Computed values

An In atom (neighbours O at 2.09, 2.16, 2.19 and 2.27 Å; H at 1.79 Å; nearest metal Ga at 2.99 Å; 1.79 Å from the defect) at an O vacancy holding two H (charge 0; as two H on metals; the missing O was bonded to 2 In, 1 Ga and 1 Zn; nearest metals In at 2.0 Å, Ga at 2.3 Å, In at 2.5 Å, Zn at 2.5 Å and Zn at 3.4 Å) in InGaZnO$_{4}$ (amorphous, low density, 4.75 g/cm³) was studied in HSE06 on r²SCAN geometries (remark: such values missed their lab check, which had only other elements; a learned potential made the glass), where its indium-115 quadrupolar coupling C_Q equals 197 MHz and its quadrupolar asymmetry equals 0.71.